[r²SCAN+rVV10] (101)-oriented alpha-cristobalite SiO2 with 4.9 Q3 Si-OH surface sites per nm², band of the O-H stretch of OH bonded to Si (3 modes per cell) at the reacting site before the step O-H* + SiPh(OMe)3 → O-SiPh(OMe)2* + MeOH, 1.6 nm² per periodic cell (remark: not checked against measurements): per-cell infrared absorption intensity for light polarized normal to the surface = 12 km/mol